DFT results

With GGA-PBE, we obtain for ordered W0.5Mo0.5N (P-3m1, trigonal) (+0.8% isotropic strain within the (0001) plane) a density of states within about 0.2 eV of the Fermi energy of 0.450 states/eV per atom, an average electron speed at the Fermi level of 7.131 10⁵ m/s, a strain energy per atom of 2.529 meV atom⁻¹ and an average of the two in-plane principal stresses (tension taken as positive) of 4.989 GPa.
With GGA-PBEsol, we obtain for MoW2N3 (P-6m2, hexagonal) a density of states within about 0.2 eV of the Fermi energy of 0.546 states/eV per atom.
With r²SCAN, we obtain for CoPdTi2Si4 (Pm, monoclinic) (at 3 GPa) a density of states within about 0.2 eV of the Fermi energy of 0.457 states/eV per atom.
With LDA, we obtain for gold dioxide (AuO2) (Cmcm, orthorhombic) (+3% isotropic strain within the (001) plane) a density of states within about 0.2 eV of the Fermi energy of 0.746 states/eV per atom.
With revPBE, we obtain for indium metal (In) (P6_3/mmc, hexagonal) a density of states within about 0.2 eV of the Fermi energy of 0.417 states/eV per atom.
Calculations on BaPdCdGa2 (P4/nmm) with GGA-PBEsol yield a density of states within about 0.2 eV of the Fermi energy of 0.654 states/eV per atom.
With WC, we obtain for Sn2Cu3Ni3 (R3m, rhombohedral) (at 4.5 GPa) a density of states within about 0.2 eV of the Fermi energy of 0.448 states/eV per atom.
Calculations on HgSnSe2 (P-6m2, hexagonal) with r2SCAN+rVV10 yield a density of states within about 0.2 eV of the Fermi energy of 0.188 states/eV per atom.
With GGA-PBEsol, we obtain for ordered GaP0.5Sb0.5 (R3m, rhombohedral) (at 8 GPa) a density of states within about 0.2 eV of the Fermi energy of 0.040 states/eV per atom.
Calculations on copper dialuminide (CuAl2) (I4/mmm, tetragonal) (fixed RuAl2 cell) with GGA-PBEsol yield a density of states within about 0.2 eV of the Fermi energy of 0.417 states/eV per atom and an average electron speed at the Fermi level of 10.28 10⁵ m/s.
Calculations on NiMnP (P-62m, hexagonal) (-1.5% isotropic strain within the (0001) plane) with RPBE yield a density of states within about 0.2 eV of the Fermi energy of 0.526 states/eV per atom, a spin polarization around the Fermi energy of -58.61 % and a highest spin magnetic moment among all atomic sites of 2.219 Bohr magnetons.
Calculations on cadmium germanium nitride (CdGeN2) (P3m1, trigonal) with GGA-PBE yield a density of states within about 0.2 eV of the Fermi energy of 0.135 states/eV per atom.